Computed values

the elementary step AlFI* → AlI* + F* at the Al/Ni-terminated (110) surface of NiAl was studied in optB88-vdW//rev-vdW-DF2 (remark: this method puts whole depositions too far uphill), where its reaction energy with each species adsorbed separately equals 0.73 eV.
Within RPBE//rev-vdW-DF2, the reaction Ir(EtCp)(cod)* → Ir(EtCp)* + cod* on Ir(211) (cod: 1,5-cyclooctadiene) (remark: this method puts whole depositions too far uphill) is found to have a reaction energy with each species adsorbed separately of -2.35 eV.
Within RPBE//rev-vdW-DF2, the ring cleavage of cyclo[BBB]* to give BBB* on the (211) facet of Rh (remark: not checked against measurements; the surface itself rearranges) is found to have a reaction energy with each species adsorbed separately of -1.11 eV.
the decomposition of surface-bound SiH3N(CH3)2 to surface-bound SiH2N(CH3)2 and hydrogen adatom on Mo(321) was studied in optB88-vdW//rev-vdW-DF2 (remark: not checked against measurements), where its reaction energy with each species adsorbed separately equals -0.75 eV.
Within r2SCAN+rVV10//rev-vdW-DF2, the elementary step IrF5* → IrF4* + F* at the Al/Ir-terminated (110) surface of IrAl (remark: this method puts whole depositions too far uphill) is found to have a reaction energy with each species adsorbed separately of -1.19 eV.
Within rev-vdW-DF2//r2SCAN+rVV10, the etch step (*Ge)2(*SiF)SiF + F2(g) → (*Ge)2SiF2 + *SiF2 (F2 breaking the Si-Si dimer bond; Ge in place of two of the site's Si neighbours) on Si(100)-(2×1):F with one F on each dimer atom (1.18 nm² surface cell) (remark: not checked against measurements) is found to have a reaction energy ΔEr from the isolated reactants to the product of -8.02 eV.
The reaction [Cl]* + Hf(NMe2)4 → NMe2* + [Cl]Hf(NMe2)3 (Hf(NMe2)4 = tetrakis(dimethylamido)hafnium) at a full inhibitor layer of trichloro(propyl)silane (bound by Si(nPr)Cl3 → SiC3H7* + 3 Cl*; 1.3 per nm²) on clean W(110) (1.48 nm² supercell) was studied in r2SCAN+rVV10 (remark: not checked against measurements), where its reaction energy from the separated reactants to the separated products equals -0.81 eV.
The reaction Ga (adatom) + Ge (top layer) → Ga (top layer) + Ge (adatom) (an adatom's exchange into the top layer) on clean Si(001)-2×1 whose outermost atomic layer is Ge (2.36 nm² surface cell) was studied in HSE06-D3(BJ)//r2SCAN+rVV10 (remark: not checked against measurements), where its reaction energy, E(products) − E(reactants) equals 0.39 eV.
Within rev-vdW-DF2//r2SCAN+rVV10, the reaction [C4H9O3P]H* + Hf(NEtMe)4 → [C4H9O3P]Hf(NEtMe)3* + HNEtMe (Hf(NEtMe)4 = tetrakis(ethylmethylamido)hafnium) at a full inhibitor layer of butylphosphonic acid (bound by BuPO3H2 → PC4H10O3* + ½ H2; 5.4 per nm²), less one molecule per cell, on clean Cu(111) (1.48 nm² supercell) (remark: not checked against measurements; a chelated product may be lower; a product has no bond to the surface, and might desorb; the reference layer relaxed to a lower form; the separated products may be too high) is found to have a reaction energy from the separated reactants to the separated products of 0.75 eV.
The reaction Hf(NMe2)4 → Hf(NMe2)3* + NMe2* (Hf(NMe2)4 = tetrakis(dimethylamido)hafnium) at a full inhibitor layer of benzotriazole (bound by benzotriazole → C6H5N3*; 1.9 per nm²) on clean Ru(0001) (1.57 nm² supercell) was studied in r2SCAN+rVV10 (remark: not checked against measurements), where its reaction energy before product desorption, relative to the separated reactants equals -1.56 eV.
Within HSE06-D3(BJ)//r2SCAN+rVV10, the reaction N-H* + Hf(NMe2)4 → N-Hf(NMe2)3* + HNMe2 (Hf(NMe2)4 = tetrakis(dimethylamido)hafnium) at a full inhibitor layer of HCOOH (bound by HCOOH + NH2* → CHO2* + NH3; 4.3 per nm²) on a-Si3N4 with 4.3 NH2/nm² and 4.3 NH/nm² (1.16 nm² supercell) (remark: not checked against measurements; its edge-sharing tetrahedra may be unusually reactive; one patch of a glass that a learned potential made; the slab has a lower form) is found to have a reaction energy before product desorption, relative to the separated reactants of -1.28 eV.
Within RPBE//rev-vdW-DF2, the splitting of surface-bound CH2NH2 into surface-bound CHNH2 and one hydrogen adatom on the molybdenum/silicon-terminated (110) face of tetragonal MoSi2 (remark: not checked against measurements) is found to have a reaction energy with each species adsorbed separately of 0.36 eV.
SiClF* → SiCl* + F* on the Si-terminated C54-TiSi2(111) surface was studied in rev-vdW-DF2 (remark: not checked against measurements), where its reaction energy with each species adsorbed separately equals 0.30 eV.
The reaction [C6H6N]* + MoCl5 → Cl* + [C6H6N]MoCl4 at a full inhibitor layer of aniline (bound by aniline + OH* → C6H6N* + H2O; 4.2 per nm²), less one molecule per cell, on Cu2O(100) with 5.6×10¹⁴ cm⁻² bridging OH (copper native oxide model) (1.43 nm² supercell) was studied in HSE06-D3(BJ)//r2SCAN+rVV10 (remark: not checked against measurements; its electronic state is in doubt), where its reaction energy before product desorption, relative to the separated reactants equals -0.87 eV.
Within RPBE//rev-vdW-DF2, CH3NCCH2* -> CH2CNCH2* + H* on IrSi(011) with Si termination, in the b < a < c setting (remark: not checked against measurements) is found to have a reaction energy with each species adsorbed separately of 0.90 eV.
cyclo[CH(SiH3)CHCHCHCH](ads) → C5H5(ads) + SiH3(ads) over Co/Si-terminated CoSi2 (110) was studied in r2SCAN+rVV10//rev-vdW-DF2 (remark: not checked against measurements), where its reaction energy with each species adsorbed separately equals -0.84 eV.